According to DD-PBE0 on HSE06 geometries, Ir on Ti's site in tetragonal SrTiO3 [I4/mcm] (charge 0, spin 1/2, about C1 symmetry, nucleus: O with 2 Ti at 1.88 to 2.03 Å and 2 Sr at 2.67 to 2.69 Å, 4.44 Å from the atom with the most spin) (remark: some of the distortion may be the host's own) has a ¹⁷O isotropic hyperfine coupling constant of -0.82 MHz, an axial component of the ¹⁷O hyperfine tensor, (A∥ − A_iso)/2 of -1.34 MHz, an oxygen-17 quadrupole coupling constant (QCC) of -0.87 MHz and an atomic spin population (Voronoi partitioning) of 0.008 electrons.
At the TASK level, a P vacancy with added F near the interface of pseudomorphic In0.5Ga0.5As on InP(001) (2.3 Å into the InP from interface 1) (remark: one site in one model; one charge is only metastable; includes a wider rearrangement of the stack; its depth differs with its charge; the same calculation in HSE06 missed its lab check) shows a defect transition level (0/-1) above EV of In₀.₅Ga₀.₅As of 1.28 eV, a defect transition level (0/-2) above EV of In₀.₅Ga₀.₅As of 1.20 eV and a defect transition level (-1/-2) above EV of In₀.₅Ga₀.₅As of 1.11 eV.
According to PBEsol, Cᵢ migration in cubic scandium sesquioxide (path: the lowest for long-range travel, charge -2) (remark: a rival form or path lies close; not checked against measurements) has a pressure derivative of the migration barrier, dE_m/dP of -2.1 Å^3, a strain derivative of the migration barrier for biaxial strain in the (001) plane (tensile positive), minimum over orientations of 8 meV/%, a rate of change of the diffusion barrier with equibiaxial tensile strain in the (001) plane, highest value over orientations of 40 meV/%, a min. dE_m/dε over orientations (uniaxial stress ∥ [110], tensile ε > 0) of -118 meV/% and a largest (most positive) strain coefficient of the migration energy among orientations, under uniaxial tension along [110] of 138 meV/%.
According to r2SCAN + one-dimensional multiphonon theory with HSE06 coupling, a vacancy of In next to a vacancy of O in bixbyite In2O3 [Ia-3] (on the In site with 6 O neighbours at a mean 2.19 Å, net spin 1 μB at charge +2 and 0 μB at charge +1) (remark: one charge is never the lowest (negative U); a lower electronic state was found; other routes probably dominate; such values missed their lab check badly, and real capture can be far faster) has an electron-capture cross section of the +2 charge state at 300 K, direct multiphonon process of 2.9e-17 cm².
At the DD-PBE0 on HSE06 geometries level, the F–vacancy complex (F_O–V_O) in zircon (ZrSiO₄) (charge -2, spin 1/2, about Cs symmetry, nucleus: O with 1 Si at 1.63 Å and 2 Zr at 2.06 to 2.34 Å, 2.34 Å from the atom with the most spin, mean of 2 alike) shows a ¹⁷O isotropic hyperfine coupling constant of -0.63 MHz, an axial component of the ¹⁷O hyperfine tensor, (A∥ − A_iso)/2 of -2.22 MHz, an oxygen-17 quadrupole coupling constant (QCC) of -3.47 MHz and an atomic spin population (Voronoi partitioning) of 0.020 electrons.
According to TASK on r2SCAN geometries, the P-4m2 phase of Si₃Ge with oxygen substituted for 6.25% of its germanium atoms (7.5×10²⁰ dopants per cm³) (ordered alloy, periodic array of neutral dopants, at the undoped r2SCAN lattice, site symmetry mm2, no spin-orbit coupling) (remark: not checked against measurements) has a dopant-induced CB edge shift (host-core reference) of 0.222 eV, a remaining spectral weight at the bottom of the conduction band of 84 % and a CBM weight on O of 3.3 %.
At the r²SCAN level, a free-standing 0.82 nm diameter [10-10] nanowire of Ta2N [P-3m1] (21 atoms per repeat, as Ta14N7) (remark: magnetic here, unlike the bulk, perhaps spuriously; another spin state competes) shows a N(EF) of 0.272 states/(eV atom).
At the ωB97M-V//ωB97X-D3(BJ) level, the gas-phase ion-pair formation e⁻ + Pt(MeCp)HMe2 → PtHMe2⁺ + MeCp⁻ + e⁻ (remark: not checked against measurements) shows an Eth (thermochemical, 0 K) of 8.70 eV.
According to HSE06 on r2SCAN geometries, an In atom (bonded to 5 O at 2.13 to 2.16 Å) in amorphous In-Ga-Zn oxide (In:Ga:Zn = 3:1:1) (defect-free, quenched sample 6) (remark: such values missed their lab check, which had only other elements; a learned potential made the glass) has a ¹¹⁵In quadrupole coupling C_Q (eQV_zz/h) of 225 MHz.
At the RPBE//rev-vdW-DF2 level, the reaction Ru(Me-amd)2(CO)2* → Ru(Me-amd)(CO)2* + Me-amd* on Ru(10-15) precovered with 5.9 Al per nm² (1.69 nm² cell, Me-amd: N,N'-dimethylacetamidinate) (remark: DFT didn't follow the whole path) shows an activation energy (Ea) relative to the adsorbed reactant state of 0.00 eV and an ETS − E(gas-phase reactant) of -1.04 eV.
At the r2SCAN+rVV10 level, the band of the Al-N stretch of NH2 bonded to Al (mixed with the rock of NH2 bonded to Al; motion of the slab's own bonds; 4 modes per cell) at the reacting site before the step N-H* + Hf(NEtMe)4 → N-Hf(NEtMe)3* + HNEtMe on AlN(101̄0) with 1 ML NH₂ atop surface Al and 1 ML H atop surface N (one per site) (0.9 nm² supercell) shows an intensity-weighted harmonic frequency ΣI_iω_i/ΣI_i of 730 cm⁻¹ and a harmonic wavenumber ν̃ of the deuterated analogue (D instead of H) of 675 cm⁻¹.
At the r2SCAN+rVV10 on rescaled rev-vdW-DF2 geometries level, Rh replacing one Ni atom at a depth of 0.7 Å in Ni-terminated δ-Ni₂Si(100) (axis convention b < a < c) (remark: the same calculation in rev-vdW-DF2 missed its lab check on pure metals; the clean slab may be magnetic) shows a formation energy of substitutional Rh on the Ni site, referenced to solid Rh and ferromagnetic solid Ni of -0.19 eV.
According to HSE06, an O vacancy with added 2 H near the interface of GeO2 on Ge(001) (0.4 Å into the amorphous GeO2 from interface 1) (remark: one site in one model) has a total spin magnetization in charge state +1 of 1 μB and a highest Hirshfeld atomic spin density, on Ge, q = +1 of 0.45 μB.
According to RPBE//rev-vdW-DF2, CH₃I on the (001) face of Al/Cu-terminated η2-CuAl in the b < c < a setting (remark: the same calculation in rev-vdW-DF2 missed its lab check) has an adsorption energy (negative values indicate binding) of -0.09 eV and a ΔE_form with CH₄, HI and H₂ gases as the energy reference of 0.64 eV.
According to r2SCAN+rVV10, the band of the Si-N stretch of NH2 bonded to Hf and Si (mixed with the motion of the slab's own bonds; 5 modes per cell) at the reacting site before the step N-HfCl3* + N2H4 → N-HfCl2(NHNH2)* + HCl (earlier: HfCl4 binds at N-H and loses Cl as HCl) on β-Si₃N₄(0001) surface terminated with 6.0 NH₂ and 6.0 NH per nm² (1.5 nm² supercell) (remark: not checked against measurements) has an IR intensity per cell with the field normal to the surface of 150 km/mol.
At the r²SCAN level, interstitial O (Oᵢ) in ditantalum carbide [P3̄m1, trigonal] (alternative low-energy configuration, O coordinated to 6 Ta and 2 C, 2.17 Å from the closest Ta site of the defect-free lattice) (remark: rough, from a coarse k-mesh) shows a V_rel of 2.5 Å^3.
At the rev-vdW-DF2 level, an ordered monolayer of the thiol C12H23F3S (R-SH → RS* + ½ H2, R = 12,12,12-trifluorododecyl) on clean Rh(111) single-crystal surface (4.6 × 10¹⁴ molecules/cm², 2 per cell) shows a number of gauche defects in the tails of 0 per cell, an average number of bonds between adsorbate and surface, Nb of 2.5 per molecule and an average S–Rh bond length (molecule–surface) of 2.40 angstrom.
At the r²SCAN level, the O–O complex (Oᵢ–Oᵢ) in zinc-blende SiGe [F4̄3m, cubic] (an ordered alloy, charge 0, Cs symmetry, local vibrational mode: the 4th highest of 7, mainly a stretch of Ge-O) shows a fraction of the mode's kinetic energy on the other of the two defect O atoms of 0.43, a kinetic energy distribution (KED) fraction for one silicon atom 1.61 Å from the defect's oxygen of 0.26, a kinetic energy distribution (KED) fraction for one germanium atom 1.83 Å from the defect's oxygen of 0.17, a fraction of the mode's kinetic energy on one of the two O atoms of the defect of 0.07, a kinetic energy distribution (KED) fraction for one germanium atom 1.81 Å from the defect's oxygen of 0.02 and a displacement angle θ relative to ⟨100⟩ (other O of the two in the defect) of 1 degrees.
According to r2SCAN ΔSCF on r2SCAN+rVV10 geometries, a C atom (in C2H5Ga; bonded to 2 H, C and Ga) of reacted GaEt3 (split into C2H5Ga (on Ir) and 2 × C2H5 (on Ir)) on bare Ir(111) (coverage 0.98 per nm²) (remark: its lab check passed, but had no case like this; other products may be lower) has a C 1s BE (vs. EF, one-point calibration to experiment) of 283.65 eV.
At the r2SCAN with HSE06 band edges level, a substitutional La impurity at the Ge site (La_Ge) in argutite (germanium(IV) oxide) (remark: such peaks were too low in GaN; this method missed its lab check on levels) shows an Eem (radiative e⁻ capture, initial charge 0) of 1.91 eV.
At the PBEsol on r2SCAN geometries level, vacancy-mediated migration of Ni in Ti₂CN [I4₁/amd, tetragonal] (ordered compound, not a random alloy, X_Ti–V_Ti pair (X = migrating atom)) (remark: the same calculation in r2SCAN missed its lab check; diffusion in real samples may be far faster) shows a diffusion activation energy at the equilibrium vacancy concentration, bulk Ti reference of 9.28 eV.
According to harmonic transition-state theory on optB88-vdW//rev-vdW-DF2, bond scission in SiH₃Cl* giving SiH₃* + Cl* on Si-terminated tetragonal WSi₂(112) after adsorption of an additional 14.5 Si atoms nm⁻² (1.24 nm² surface supercell) (remark: the same calculation in rev-vdW-DF2 missed its lab check on clean surfaces' barriers; the surface itself rearranges; the layer rearranges into a lower form than its reference; an adsorbed state may be short-lived; the search may have missed a lower arrangement of the layer) has a log10(kf/s⁻¹) at 200 °C of 5.6, a log10(kf/s⁻¹) at 300 °C of 6.6 and a log10(kf/s⁻¹) at 400 °C of 7.4.
According to r2SCAN+rVV10 with HSE06 band edges, a substitutional Zr impurity at the Sb site (Zr_Sb) in orthorhombic diantimony trisulfide (at the 4c position, 5 × S at ⟨d⟩ = 2.70 Å, Δμ = 0 for every species exchanged, relative to its elemental phase) (remark: a lower state may be missing; not checked against measurements) has a formation energy ΔEf with the Fermi level at the center of the bandgap of -3.82 eV and a preferred defect charge q with the electron chemical potential at mid-gap of 1 e.
According to HSE06, the F–Y complex (F_O–Y_Hf) in hafnon (hafnium(IV) silicate) (charge +1, spin 1/2, about Cs symmetry, nucleus: O with 1 Si at 1.69 Å, 1 Hf at 2.27 Å and 1 Y at 2.45 Å, with the most spin) has a smallest-magnitude principal value of the ¹⁷O hyperfine tensor of 63.2 MHz, a ¹⁷O A-tensor eigenvalue of intermediate magnitude of 63.8 MHz, a principal component of A(¹⁷O) with the largest absolute value of -262 MHz and a core-polarization contribution to the ¹⁷O isotropic hyperfine coupling constant of 91.3 MHz.